Computed values

rhombohedral CdAlSbSe in R3m
functional: Boltzmann equation in r2SCAN+rVV10
r2SCAN BTE coherent share of κ_lat at room temperature: 0.64 %
max/min LTC anisotropy at room temperature (DFT-r2SCAN + BTE): 1.22
lattice thermal conductivity along the least conductive direction at room temperature (BTE, r2SCAN): 7.62 W/mK
average relative linewidth ⟨Γ/ω⟩ at room temperature from the r2SCAN phonon Boltzmann equation: 1.06 %
directionally averaged lattice thermal conductivity κL at room temperature from the r2SCAN phonon BTE: 8.75 W/mK

rhombohedral Sm-Fe-Co compound Sm2Fe4Co13 in R3m
functional: r2SCAN
plasma frequency anisotropy ωp,mid/ωp,max along the principal axes: 0.94
fraction of incident solar radiation absorbed by a flat surface: 37 %
T_vis (daylight, 10 nm thick film): 18 %
plasmonic quality factor −ε1/ε2 at 633 nm: 0.04
reflectance at 633 nm: 58 %
reflectivity difference ΔR between polarisations at λ = 633 nm: 0 points

orthorhombic Ca-Pd-Ga compound CaPdGa in Pnma
functional: r2SCAN
calculated density: 5.95 g cm⁻³
decomposition energy (negative if stable): -5 meV per atom
cohesion energy: 3.79 eV atom⁻¹
D(EF): 0.50 per eV per atom

beta-selenium(IV) oxide in Pmc2_1
functional: r2SCAN+rVV10
modulus of rigidity: 18 GPa
Young's modulus: 45 GPa

orthorhombic zinc orthostannate (010) surface in Pnma
functional: r2SCAN
IP: 6.28 eV
observed: Zn2SnO4 (Fd-3m): ionisation energy = 7.94 eV

rhombohedral ZnAlAsS in R3m
functional: HSE06
κph at room temperature along the most thermally conductive direction, from the BTE at the HSE06 level: 17.93 W/mK

monoclinic palladium selenide Pd3Se4 in C2/m, start: r²SCAN
functional: G0W0@r2SCAN
inelastic lifetime τ of 2 eV electrons in the G0W0 approximation: 4.2 fs
G0W0 electron inelastic mean free path at 2 eV: 1.4 nm
hot-hole lifetime at 2 eV (G0W0): 4.8 fs
hole IMFP at 2 eV (G0W0): 0.92 nm
G0W0 electron inelastic mean free path at 5 eV: 1.6 nm

tetragonal calcium nickel phosphide Ca5Ni2P in I4/mcm
functional: r2SCAN
bulk modulus B0: 42 GPa

K3Y(BO3)2 in Pnnm, (201) surface
functional: r2SCAN
specific surface energy: 0.72 J m⁻²

chalcopyrite MgSnAs2, temperature: 300, mass of: Mg, mass: 118.7
functional: Boltzmann equation in r2SCAN+rVV10, with Mg's mass set to 118.7
relative coherence contribution to the lattice thermal conductivity at room temperature (BTE, r2SCAN, one element's mass changed): 1.12 %
4-phonon to total scattering rate ratio τ_4ph⁻¹/τ_tot⁻¹ for heat-carrying modes with one element's mass rescaled (phonon BTE, r2SCAN, 300 K): 12.8 %
phonon mean free path at 50% cumulative lattice thermal conductivity at room temperature (BTE, r2SCAN, one element's mass changed): 284.1 nm
BTE-calculated LTC along the a axis at room temperature using r2SCAN with one element assigned a different mass: 11.28 W/mK
phonon thermal conductivity along the b axis at room temperature from r²SCAN Boltzmann transport calculations with the mass of one atomic species modified: 11.28 W/mK
lattice thermal conductivity along the c axis at room temperature (BTE, r2SCAN, one element's mass modified): 12.17 W/mK

CrTeBr in Pmmn
functional: r2SCAN+rVV10
bulk modulus B0: 30 GPa

TiNbAlC in P63mc, spin-orbit: if heavy
functional: anisotropic Eliashberg theory in r2SCAN
r2SCAN superconducting critical temperature from the anisotropic Eliashberg equations with any spin–orbit coupling (SOC) correction applied: 0.0 K

monoclinic zirconium molybdenum carbide Zr2Mo2C3 in C2/m
functional: linear response in r2SCAN
dimensionless e-ph coupling constant: 0.50

orthorhombic magnesium vanadium oxide MgV4O10 in Amm2, temperature: 300
functional: Boltzmann equation in r2SCAN+U
mean fractional linewidth ⟨Γ/ω⟩ at room temperature from the r2SCAN+U phonon Boltzmann equation: 4.50 %
relative contribution of phonon coherences to the lattice thermal conductivity at room temperature (BTE, r2SCAN+U): 16.00 %

ullmannite-type NiSbSe
functional: r2SCAN
electrical resistivity at 300 K: 31.3 μΩ cm

tetragonal perovskite PbVO3
functional: HSE06, on the structure from r2SCAN+U, of the electrons alone, at long wavelengths
HSE06 refractive index: 2.270
birefringence at the HSE06 level: 0.028